Calculated properties

Within transition-state theory on optB88-vdW//r²SCAN+rVV10 (no better than guessing on published processes), the initial uptake of tetraisopropoxohafnium after the inhibitor butanethiol (100 Pa; a layer with a one-molecule gap in each cell wherever it stays) on pristine Cu(111) compared to a-SiO2 with a surface OH density of 4.1 per nm² (gas-phase precursor at a pressure of 10 Pa) (remark: r2SCAN+rVV10 missed its lab check on sticking probabilities; first steps on ideal surfaces, not a film's selectivity; one patch of a glass that a learned potential made; the slab has a lower form; this approach missed its lab check on selectivity; uptake on Cu(111) may be too high) is found to have a log10 of the uptake rate ratio of Cu(111) to SiO2 at 150 °C of -14.8 and a log10 of the uptake rate ratio of Cu(111) to SiO2 at 250 °C of -13.5.